TiC (Fm-3m), Pt migration by the vacancy mechanism, on C's site, paired with a vacancy of C by r2SCAN meta-GGA (remark: not checked against measurements; activation energies built on it missed their lab check) -> migration energy for three-dimensional diffusion 2.82 eV, highest transition-state energy among the impurity hops, referenced to the ground-state impurity–vacancy complex 0.80 eV
Al2Lu (Fd-3m), Lu_Al–V_Al defect complex by r2SCAN meta-GGA (remark: this method missed its lab check on diffusion in compounds) -> migration energy barrier 1.31 eV, Q (formation plus migration), stoichiometric crystal at 300 °C 4.31 eV
isolated surface vacancy on fcc-Al(210), larger 180-site slab cell, bulk-terminated surface by DFT (PBEsol) (remark: the same calculation in r2SCAN missed its lab check on pure metals' adatoms; this ideal face wouldn't be stable in equilibrium) -> Em (∥ [001]) 0.59 eV, migration barrier across [001] 0.59 eV
rutile GeO2, Mn diffusing interstitially, path: the lowest for long-range travel along one line, charge +3 by HSE06 hybrid DFT (remark: not checked against measurements) -> migration energy barrier 0.67 eV, migration volume (positive if pressure raises the barrier) 1.3 Å^3